First-principles data

At the HSE06 hybrid DFT level, Cu(Ti) in rutile (TiO2) (charge -2, spin 1/2, about C2h symmetry, nucleus: Cu with 6 O at 1.97 to 2.10 Å, part of the defect and with the most spin) (remark: transition-metal guests' couplings missed their lab check; the orbital term is left out, and may be large) shows a ⁶³Cu anisotropic hyperfine constant b (A∥ = a + 2b) of 292 MHz.

According to r2SCAN on HSE06 geometries, Cu(C) in cubic diamond (C) (charge 0, spin 3/2, about Td symmetry, nucleus: Cu with 4 C at 1.79 Å, part of the defect and with the most spin) (remark: transition-metal guests' couplings missed their lab check; the orbital term is left out, and may be large) has a ⁶³Cu anisotropic hyperfine constant b (A∥ = a + 2b) of 0.00 MHz.

At the PBEsol on HSE06 geometries level, Cu on Si's site in alpha-quartz SiO2 [P3221] (charge -1, spin 1, about C2 symmetry, nucleus: Cu with 4 O at 1.81 to 1.82 Å, part of the defect and with the most spin) (remark: transition-metal guests' couplings missed their lab check; the orbital term is left out, and may be large) shows a ⁶³Cu anisotropic hyperfine constant b (A∥ = a + 2b) of 48.1 MHz.

At the PBEsol on HSE06 geometries level, the Cu(Zn)-V(Zn) associate in ZnO (charge +1, spin 2, about C1 symmetry, nucleus: Cu with 4 O at 1.82 to 1.94 Å, part of the defect and with the most spin) (remark: transition-metal guests' couplings missed their lab check; the ground state is unsure; sensitive to the k-mesh; the orbital term is left out, and may be large) shows a ⁶³Cu anisotropic hyperfine constant b (A∥ = a + 2b) of 21.6 MHz.

At the DD-PBE0 on HSE06 geometries level, Cu(Ti) in tetragonal SrTiO3 (charge -1, spin 1, about C1 symmetry, nucleus: Cu with 6 O at 1.97 to 2.00 Å, part of the defect and with the most spin) (remark: transition-metal guests' couplings missed their lab check; some of the distortion may be the host's own; the orbital term is left out, and may be large) shows a ⁶³Cu anisotropic hyperfine constant b (A∥ = a + 2b) of -1.03 MHz.